Simulation summary

## CaLaIr (space group P3m1), on the lattice of SrLaIr
DFT (r2SCAN) results
product of resistivity and electron mean free path in the ab plane: 42.95 10⁻¹⁶ Ω m²
bulk resistivity × MFP, c direction: 28.44 10⁻¹⁶ Ω m²

## palladium monogermanide (space group P4/nmm)
DFT (r2SCAN) results
product of resistivity and electron mean free path in the ab plane: 18.43 10⁻¹⁶ Ω m²
bulk resistivity × MFP, c direction: 14.03 10⁻¹⁶ Ω m²